Computed values

crystal, symmetry, method, result
Cu3ScAl2SiSe8, P-4, r²SCAN, volumetric mass density 4.577 g/cm^3; average nearest-neighbor distance ⟨dNN⟩ 2.383 Å; length of lattice vector a 5.621 Å; c lattice constant 10.90 Å; average distance between Sc and its 4 nearest neighbours 2.566 Å; average distance between Al and its 4 nearest neighbours 2.405 Å
ordered Mg₀.₂₅Zn₀.₇₅Se₀.₂₅S₀.₂₅Te₀.₅, C2, HSE, volumetric mass density 4.700 g/cm^3; average nearest-neighbor distance ⟨dNN⟩ 2.509 Å; length of lattice vector a 8.358 Å; unit-cell parameter b 23.59 Å; c lattice constant 5.927 Å; conventional unit-cell parameter β 134.8 °
Sr3PbO5, P-43m, HSE, volumetric mass density 5.442 g/cm^3; average nearest-neighbor distance ⟨dNN⟩ 2.279 Å; length of lattice vector a 5.516 Å; average distance between Sr and its 6 nearest neighbours 2.604 Å
GaRu₂Ni₂Y₄, Cm, r²SCAN, volumetric mass density 6.873 g/cm^3; average nearest-neighbor distance ⟨dNN⟩ 2.650 Å; length of lattice vector a 10.33 Å; unit-cell parameter b 4.088 Å; c lattice constant 9.103 Å; conventional unit-cell parameter β 110.5 °